Task: estimate the r²SCAN result for Ni₃Nb [No. 223].
Answer: density of states within about 0.2 eV of the Fermi energy 0.899 states/eV per atom

Task: estimate the r²SCAN result for GaIr₂Mo [No. 123].
Answer: density of states within about 0.2 eV of the Fermi energy 0.383 states/eV per atom, average electron speed at the Fermi level 6.059 10⁵ m/s, Drude ħω_p (rms average over x, y and z) 5.891 eV, in-plane Drude plasma frequency 5.832 eV, Drude plasma frequency for light polarized along c 6.009 eV and direction-averaged resistivity scaling figure of merit (ρ0λ) 12.27 10⁻¹⁶ Ω m²

Q: What does GW (G₀W₀@PBEsol) give for RuNbSi [No. 187] (+3% biaxial strain in the (10-10) plane)?
A: The density of states within about 0.2 eV of the Fermi energy is 0.551 states/eV per atom and the average electron speed at the Fermi level is 5.083 10⁵ m/s.

Q: What does GFN1-xTB (tight binding) give for GeSi₈C [No. 160] (at 8 GPa)?
A: The density of states within about 0.2 eV of the Fermi energy is 0.068 states/eV per atom.

Task: estimate the WC result for ZnZr₅ [No. 123].
Answer: density of states within about 0.2 eV of the Fermi energy 1.327 states/eV per atom

Q: What does rev-vdW-DF2 give for Zr3W3Ge2Si [P-62m]?
A: The density of states within about 0.2 eV of the Fermi energy is 0.996 states/eV per atom.

Task: estimate the AM05 result for Zr2VZn [P4/mmm] (on the lattice of Ti2VZn).
Answer: density of states within about 0.2 eV of the Fermi energy 1.038 states/eV per atom and average electron speed at the Fermi level 3.232 10⁵ m/s

Task: estimate the HSE06 result for TaAl₂C₃ [No. 164] (-2% biaxial strain in the (10-10) plane).
Answer: density of states within about 0.2 eV of the Fermi energy 0.207 states/eV per atom, energy relative to the unstrained structure 12.07 meV per atom and average in-plane stress (tensile positive) -10.33 GPa